Pb2AlTaO6 [P4/mmm], +4.5% shear strain between [001] and [110] | PBE | hole effective mass (harmonic mean over directions) 0.463 m_0
Ge4SSe3 [Pm] | rev-vdW-DF2 | hole effective mass (harmonic mean over directions) 0.520 m_0
Pb2TiSnO6 [Amm2], +1.2% shear strain between [010] and [001] | PBEsol (remark: doubtful: the cells may differ in a second way, such as a distortion that only some of them made, so their differences needn't come from the stated change) | hole effective mass (harmonic mean over directions) 0.789 m_0 | energy difference ΔE with respect to the unstrained lattice -0.105 meV/atom | σ_shear 0.404 GPa
ZnSnO2 [Imma] | r2SCAN | hole effective mass (harmonic mean over directions) 0.891 m_0
ZnSn3O4 [I4mm] | r²SCAN+D3(BJ) | hole effective mass (harmonic mean over directions) 1.010 m_0
Sn3SiC4 [P-43m] | LDA | hole effective mass (harmonic mean over directions) 0.512 m_0
Cd3Zn2Se5 [R3m] | r2SCAN | hole effective mass (harmonic mean over directions) 0.285 m_0
Ga2AlAs3 [Imm2] | LDA | hole effective mass (harmonic mean over directions) 0.110 m_0